Simulation summary

DD-PBE0 on HSE06 geometries run on polar orthorhombic hafnium(IV) oxide (Pca21), N_O-Ta_Hf complex, charge +1, spin 1/2, on the O site with 3 Hf at a mean 2.10 Å, about C1 symmetry, nucleus: Hf with 6 O at 2.03 to 2.24 Å and 1 N at 2.25 Å, 2.25 Å from the atom with the most spin (remark: hardly checked against measurements for such a metal; the electron may be partly the host's own; the isotropic part lacks core polarization) finished: ¹⁷⁷Hf Fermi contact hyperfine interaction = -14.4 MHz, ¹⁷⁷Hf anisotropic hyperfine parameter b (A∥ = a + 2b) = -0.56 MHz
r2SCAN on HSE06 geometries run on HfZrO4 (Pc), La on Zr's site next to a vacancy of O, polar orthorhombic phase, Hf and Zr in alternate (001) planes, charge 0, spin 1/2, on the O site with 1 Hf and 2 Zr at a mean 2.11 Å, about C1 symmetry, nucleus: Hf with 7 O at 2.03 to 2.26 Å, 3.51 Å from the atom with the most spin (remark: the isotropic part lacks core polarization) finished: ¹⁷⁷Hf Fermi contact hyperfine interaction = 21.8 MHz, ¹⁷⁷Hf anisotropic hyperfine parameter b (A∥ = a + 2b) = 0.69 MHz
r2SCAN with semicore states run on a-In–Ga–Zn–O with cation ratio In:Ga:Zn = 1:4:1, O atom (bonded to 1 Ga and 2 Zn at 1.82 to 2.01 Å), melt-quench model no. 3, without defects (remark: such values missed their lab check; a learned potential made the glass) finished: C_Q(¹⁷O) = -3.28 MHz
harmonic transition-state theory on r2SCAN+rVV10//rev-vdW-DF2 run on WBr5* → WBr4* + Br* on H-precovered, Si-terminated tetragonal WSi2(112) (7.2 H/nm²), 1.24 nm² of surface per periodic cell (remark: the same calculation in rev-vdW-DF2 missed its lab check on clean surfaces' barriers; the layer rearranges into a higher form than its reference, and a lower one may exist; may be too fast, as any rise to the separated fragments isn't counted) finished: log10 of the forward rate constant in s⁻¹ at 200 °C = 13.0, log10 of the forward rate constant in s⁻¹ at 300 °C = 13.1, log10 of the forward rate constant in s⁻¹ at 400 °C = 13.1
RPBE on rescaled r2SCAN geometries run on tungsten monocarbide (WC) (P-6m2), migration of the chlorine interstitial, stable configuration: substitutional Cl on the C sublattice plus the ejected C atom (remark: not checked against measurements; the small cell strains the interstitial, raising its energy; the small cell strains the saddle, raising its energy; a lower path may have been missed) finished: migration energy for three-dimensional diffusion excluding zero-point energy = 4.52 eV, 3D diffusion barrier with r2SCAN zero-point correction = 4.51 eV
HSE06 run on hexagonal lanthanum sesquioxide (P-3m1), calcium–vacancy pair moving on the lanthanum sublattice, path: the lowest for long-range travel within one plane, charge -4 (remark: the pair may not be bound; a rival form or path lies close; not checked against measurements) finished: migration volume ΔVm = ∂Em/∂P = 10.6 Å³, rate of change of the diffusion barrier with equibiaxial tensile strain in the (001) plane = -89 meV/%, minimum strain derivative of the migration barrier over orientations, uniaxial stress along [100] (tensile strain positive) = -116 meV/%, largest (most positive) strain coefficient of the migration energy among orientations, under uniaxial tension along [100] = 149 meV/%
ωB97M-V//ωB97X-D3(BJ) run on gas-phase ligand-exchange reaction WH(O)F3 + SiH4 → WH2(O)F2 + SiH3F (remark: not checked against measurements) finished: enthalpy change from reactants to products at 298 K = -9.7 kJ/mol, Gibbs free energy of reaction at 100 °C and 1 bar = -16.3 kJ/mol, Gibbs free energy of reaction at 200 °C and 1 bar = -18.0 kJ/mol, Gibbs free energy of reaction at 300 °C and 1 bar = -19.5 kJ/mol, Gibbs free energy of reaction at 400 °C and 1 bar = -21.1 kJ/mol
HSE06 run on oxygen vacancy near the interface between amorphous Al2O3 and ZnO(11-20), 1.3 Å into the amorphous Al2O3 from interface 2, at a site bonded to 2 Al + 1 Zn, Fermi level at the VBM of ZnO, against O2 molecules (remark: one site in one model; a lower structure may be missing; not checked against measurements) finished: defect formation energy in charge state +2 = -1.73 eV
ωB97M-V/C-PCM//B3LYP-D4 with no outer waters run on binding of C10H12N2O8⁴⁻ to [La(H2O)9]³⁺ in water to give [La(C10H12N2O8)(H2O)3]⁻ and 6 H2O, ligand, in any protonation state: ethylenediaminetetraacetate (remark: the same calculation in ωB97M-V/SMD missed its lab check) finished: log10 of the association constant at 25 °C = 56.2
r2SCAN run on β-gallium sesquioxide, point defect Au_Ga, Ga sublattice position coordinated by 6 O atoms, mean separation 2.00 Å, total spin magnetization 1 μB (charge state +1), 0 μB (charge state 0) (remark: the host also self-traps holes; such energies were too low in their lab check) finished: vertical photoluminescence energy for hole capture at charge 0 = 0.40 eV, vertical photoionization energy for hole emission from charge state +1 = 2.48 eV
HSE06 run on O vacancy with Mg in place of Hf beside it near the interface of amorphous HfO2 on amorphous In2O3, 0.0 Å into the a-HfO2 from interface 1 (remark: one site in one model; a metastable level; involves a charge at which the stack's own anions bond to each other; this method missed its lab check) finished: (+2/+1) charge transition level above the a-In2O3 VBM = 1.66 eV
r2SCAN ΔSCF run on monoclinic HfO2(010) sandwiched between TiN(001) electrodes with an excess of 7.5 O atoms/nm², Hf atom (bonded to 6 O at 2.06 to 2.19 Å; 2.5 Å from the defect's centre; 3.0 Å into the monoclinic HfO2(010) from the electrode's outer plane) at C on O's site (1.0 Å outside the electrode's outer plane) in a stack (remark: atoms' shifts narrowly missed their lab check; one small model of the interface; includes a wider rearrangement of the stack; atoms move off their sites; the frozen core made Hf's shifts 21% too large in test molecules) finished: defect-induced shift in the Hf 4f binding energy of the same atom = 0.05 eV